Computed values

Calculations on Y3ZrPd12 (space group P4/mmm) with r2SCAN yield a states at the Fermi level of 0.25 per eV per atom.